First-principles data

Within PBE0-D3(BJ), the gas-phase reaction Al(SiMe3)3 → Al(SiMe3)2 + SiMe3 is found to have a d_reactant(Al-Si), leaving ligand of 2.473 Å, a total Wiberg-Mayer bond order to the leaving ligand of 0.93, a relaxed force constant of the dissociating bond of 120 N/m, a q_Bader(LG), reactant (LG = leaving group) of -0.61 e and an electronic dissociation energy to unrelaxed fragments of 273 kJ/mol.